formula, case, functional, remark, result
amorphous InGaZnO_x (In/Ga/Zn molar ratio 3/2/1), "In atom (neighbours O at 2.12, 2.12, 2.14, 2.18 and 2.19 Å; nearest metal In at 3.10 Å; 3.3 Å from the defect) at interstitial H (charge +1; as a hydroxyl; nearest metals In at 2.4 Å, In at 2.6 Å, Ga at 3.0 Å, In at 3.1 Å and In at 3.3 Å)", HSE06 on r²SCAN geometries, "such values missed their lab check, which had only other elements; a learned potential made the glass", ¹¹⁵In quadrupolar coupling constant C_Q 280 MHz; EFG asymmetry parameter η 0.01
amorphous ternary oxide containing indium and zinc in a mole ratio of 2 to 1, "In atom (bonded to 6 O; 3.64 Å from the defect) at interstitial H (charge +1; as a hydroxyl; nearest metals Zn at 2.4 Å, In at 2.5 Å, Zn at 2.5 Å, In at 2.9 Å and Zn at 3.1 Å)", HSE06 on r²SCAN geometries, "such values missed their lab check, which had only other elements; a learned potential made the glass", ¹¹⁵In quadrupolar coupling constant C_Q 103 MHz